Simulation summary

Task: estimate the r2SCAN+SOC result for the (110) surface of Ca2Bi3 (C2/m) (12.0 Å film).
Answer: work function φ 3.69 eV